DFT results

crystal, space group, case, method, remark, result
Lu₂Ni₂Al, Immm, "single-crystalline, specularity parameter p = 0, average over crystal orientations", r2SCAN + a Boltzmann size-effect model, not checked against measurements; its bulk resistivity comes from a calculation that missed its lab check, square-wire resistivity at 295 K (5 nm wide) 61.6 μΩ cm; square-wire resistivity at 295 K (10 nm wide) 43.2 μΩ cm; square-wire resistivity at 295 K (20 nm wide) 34.0 μΩ cm; square-wire resistivity at 295 K (50 nm wide) 28.7 μΩ cm
TaIr, Pmma, "(001) single crystal, transport along [010], fully diffuse surface scattering (p = 0)", PBEsol + a Boltzmann size-effect model, not checked against measurements; its bulk resistivity comes from a calculation that missed its lab check; the lattice has imaginary phonons at 295 K in one or more functionals, square-wire resistivity at 295 K (5 nm wide) 32.9 μΩ cm; square-wire resistivity at 295 K (10 nm wide) 29.1 μΩ cm; square-wire resistivity at 295 K (20 nm wide) 27.1 μΩ cm
LiRh₃, Imm2, "(010) single crystal, transport along [100], fully diffuse surface scattering (p = 0)", r2SCAN + a Boltzmann size-effect model, not checked against measurements; its bulk resistivity comes from a calculation that missed its lab check, square-wire resistivity at 295 K (5 nm wide) 11.9 μΩ cm; square-wire resistivity at 295 K (10 nm wide) 9.76 μΩ cm; square-wire resistivity at 295 K (20 nm wide) 8.60 μΩ cm